DFT results

crystal	symmetry	case	theory	remark	result
VCrRuGa	F-43m	(110) face, 6.3 Å film	SCAN+rVV10	doubtful	mean density of states in a window of roughly ±0.2 eV centred on E_F 0.675 states/eV per atom; spin polarisation in the vicinity of the Fermi level 8.71 %; largest single-site spin moment (m_max) 3.544 μB
HfTi4MoN6	C2/m	(100) face, 13.6 Å film	optB86b-vdW	-	electron work function 3.7 eV